We ran transition-state theory on r2SCAN+rVV10 on the reaction Cl* + Hf(NEtMe)4 → NEtMe* + HfCl(NEtMe)3 (Hf(NEtMe)4 = tetrakis(ethylmethylamido)hafnium) on (-111) facet of monoclinic HfO2 bearing 2.3 terminal and 6.9 bridging chlorine atoms per square nanometer (1.31 nm² cell, gas at 10 Pa) (remark: this method missed its lab check on sticking probabilities; includes the strain of a crowded layer) and found that its log10(net TOF / s⁻¹) at 150 °C, without competing reactions is -16.8, its log10(net TOF / s⁻¹) at 250 °C, without competing reactions is -14.7, its log10(net TOF / s⁻¹) at 350 °C, without competing reactions is -13.3 and its log10(net TOF / s⁻¹) at 450 °C, without competing reactions is -12.2.
We ran transition-state theory on rev-vdW-DF2//r2SCAN+rVV10 on RuO4 adsorbed on a full inhibitor layer of 1-hexyne (bound by BuCCH → C6H9* + ½ H2; 5.6 per nm²) on clean TiN(100) (1.78 nm² cell) (remark: not checked against measurements; it binds more strongly between the inhibitors; its electronic state is in doubt; the adsorbed precursor is ionized, so this holds only at about one per cell; with estimated vibrations) and found that its kB T² d ln k_des/dT for molecular desorption at 250 °C is 0.58 eV, its log10 of the molecular desorption rate constant in s⁻¹ at 150 °C is 8.5, its log10 of the molecular desorption rate constant in s⁻¹ at 250 °C is 9.8 and its log10 of the molecular desorption rate constant in s⁻¹ at 350 °C is 10.7.